HSE06 on r2SCAN geometries gives an In atom (bonded to 5 O and 1 H; to 5 O without the defect; 2.04 Å from the defect) at an O vacancy holding one H (charge +1; as H on metal; the missing O was bonded to 2 In, 1 Ga and 1 Zn; nearest metals Ga at 2.0 Å, In at 2.0 Å, In at 2.5 Å, Zn at 2.8 Å and Zn at 3.5 Å) in low-density amorphous InGaZnO$_4$ (4.75 g/cm³) (remark: such values missed their lab check, which had only other elements; a learned potential made the glass) a quadrupole coupling C_Q of ¹¹⁵In of 350 MHz.